Simulation summary

* wurtzite ZnO (space group P63mc), Mn on Zn's site, charge +2, spin 3/2, about Cs symmetry, nucleus: Zn with 4 O at 1.94 to 2.13 Å, 3.28 Å from the atom with the most spin, mean of 3 alike: r2SCAN on HSE06 geometries quadrupole coupling constant of ⁶⁷Zn 26.1 MHz, Voronoi atomic spin population ρ 0.004 electrons
* monoclinic InGaZnO$_4$ (space group P2/m, no. 10), substitutional Ir on the Ga site (IrGa), Ga and Zn ordered in rows, charge +1, spin 1/2, about Cs symmetry, nucleus: Zn with 4 O at 1.95 to 2.05 Å, 3.45 Å from the atom with the most spin, mean of 2 alike: HSE quadrupole coupling constant of ⁶⁷Zn 16.2 MHz, EFG asymmetry parameter η 0.49, Voronoi atomic spin population ρ 0.006 electrons, spin-up minus spin-down s occupation in the atom's PAW sphere 0.002 electrons, PAW-sphere p spin population of the atom 0.003 electrons, d contribution to the site's PAW-sphere spin magnetisation 0.003 electrons